DFT results

When trigonal ordered In₀.₅Ga₀.₅As₀.₂₅Sb₀.₇₅ (112̄0) in P3m1 (t_film = 11.0 Å) is calculated with MACE-MPA-0 (machine-learned potential), the surface formation energy is 0.3 J m⁻².